crystal, symmetry, system, functional, "single-atom (Einstein) wavenumber (stiffest axis, with all other atoms held) [cm-1]", "single-atom (Einstein) wavenumber (middle axis, with all other atoms held) [cm-1]", "single-atom (Einstein) wavenumber (softest axis, with all other atoms held) [cm-1]"
α-Al2O3, R-3c, "Hf on Al's site next to interstitial O, charge +2, C1 symmetry, atom: the defect's O, with 1 O, 1 Al and 1 Hf as neighbours", r²SCAN, 777, 600, 418